First-principles data

When C₁₂H₂₂CaO₁₄ in C2, #5 is calculated with r²SCAN+rVV10, the hole mass along the b-axis is 1.9 mₑ and the hole effective mass at 7° from the a axis is 49 mₑ.

We ran r²SCAN+U+rVV10 on MnHCl₃ in P-1, #2 and found that its CBM effective mass is 2.50 mₑ.

We ran r2SCAN on Ti₄AgC₃ in P6₃/mmc, #194 and found that its bulk elastic modulus is 168 GPa.

When Y₂Pd₃AuGe₄ in P-4m2, #115 is calculated with r2SCAN, the per-atom electron population of the occupied Ge(4s) states is 1.4, the EF-referenced center of mass of the occupied Ge 4s partial DOS is -9.11 eV, the per-atom electron population of the occupied Ge(4p) states is 2.9 and the EF-referenced center of mass of the occupied Ge 4p partial DOS is -3.55 eV.

When Y4HfN5 in I4 is calculated with r2SCAN, the absorption cross section per unit volume of a small sphere in water from 400 to 700 nm is 4.1 μm²/μm³ and the absorption cross section per unit volume of a small sphere in water from 700 to 1350 nm is 30 μm²/μm³.

When InS in R3m, #160 is calculated with r²SCAN+rVV10 shifted to the HSE06 gap, the refractive index extrapolated to infinite wavelength is 2.57, the high-frequency dielectric constant is 6.59, the 589 nm refractive index is 2.78, the birefringence in the long-wavelength limit is 0.131, the birefringence at a wavelength of 589 nm is 0.225 and the direct absorption onset at α = 1 μm⁻¹ is 1.74 eV.

We ran r2SCAN on ScCo8 in I4/mmm and found that its Drude plasma energy ħΩ_p is 4.28 eV, its root-mean-square Fermi velocity is 4.15 ×10⁵ m/s, its bulk resistivity × electron mean free path is 14.5 ×10⁻¹⁶ Ω m², its ωp,min is 4.10 eV, its largest intraband plasma frequency is 4.63 eV and its figure of merit ρλ along the optimal transport axis is 10.8 ×10⁻¹⁶ Ω m².

We ran r2SCAN on Y2MgAg in P4/mmm and found that its mean atomic volume is 25.5 Å³ per atom.